Computed values

Task: estimate the DFT (r2SCAN) result for Zr3PtNi2Zn3 in P-62m, #189.
Answer: formation enthalpy -0.6 eV per atom

Task: estimate the DFT-PBEsol result for Ca4GeTe3Se2 in P1, #1.
Answer: formation enthalpy -1.4 eV per atom

Q: What does DFT (r2SCAN) give for RuNi5 in Amm2, #38?
A: The formation enthalpy is 0.1 eV per atom.

Q: What does PET-OMat-S (machine-learned potential) give for Pd6NiIn5 in Immm?
A: The formation enthalpy is -0.4 eV per atom.